Computed values

| Formula | System | Functional | Remark | Result |
|---|---|---|---|---|
| uncovered (0001) face of cobalt | C atom (in C4H9S; bonded to 3 H and C) of reacted BuSH (split into C4H9S (on Co) and H (on Co)), adsorption density 1.19 nm⁻² | r2SCAN+rVV10 | other products may be lower | C-H bond length (min) 1.09 Å; maximum bond distance r$_{max}$(C–H) 1.10 Å; internuclear distance of the carbon-carbon bond 1.52 Å; perpendicular height above the outermost heavy atom of the adsorbate-free substrate 3.7 Å |
| uncovered (0001) face of ruthenium | C atom (in C8H8O2Ru; bonded to 2 H and 2 C; one of 2 alike) of reacted tricarbonyl(1,3-cyclohexadiene)ruthenium (split into C8H8O2Ru (on Ru) and CO (on Ru)), adsorption density 0.99 nm⁻² | r2SCAN+rVV10 | other products may be lower | C-H bond length (min) 1.09 Å; maximum bond distance r$_{max}$(C–H) 1.10 Å; smallest bonded C–C distance 1.51 Å; maximum C–C bond length 1.54 Å; perpendicular height above the outermost heavy atom of the adsorbate-free substrate 4.3 Å |
| hydroxylated monoclinic HfO2(001), with 7.6 bridging OH per nm² | C atom (in C9H24HfN3; bonded to 2 H, N and C; one of 3 alike) of the adsorbed product of the step O-H* + Hf(NEtMe)4 → O-Hf(NEtMe)3* + HNEtMe, coverage 0.95 per nm² | r2SCAN+rVV10 | the product may have lower forms | C-H bond length (min) 1.09 Å; maximum bond distance r$_{max}$(C–H) 1.10 Å; interatomic distance between bonded C and N atoms 1.46 Å; internuclear distance of the carbon-carbon bond 1.53 Å; perpendicular height above the outermost heavy atom of the adsorbate-free substrate 3.7 Å |
| a-SiO$_2$ with OH coverage of 4.1 nm⁻² | C atom (in C6H16HfN2; bonded to 3 H and N; one of 2 alike) of the adsorbed product of the step O-H* + O-Hf(NEtMe)3* → (O)2Hf(NEtMe)2* + HNEtMe (earlier: Hf(NEtMe)4 binds at O-H and loses NEtMe as HNEtMe), adsorption density 0.69 nm⁻² | r2SCAN+rVV10 | one small patch, and a learned potential made the glass; the surface is metastable, as it has a lower form; the product may have lower forms | C-H bond length (min) 1.09 Å; maximum bond distance r$_{max}$(C–H) 1.10 Å; interatomic distance between bonded C and N atoms 1.46 Å; perpendicular height above the outermost heavy atom of the adsorbate-free substrate -0.3 Å |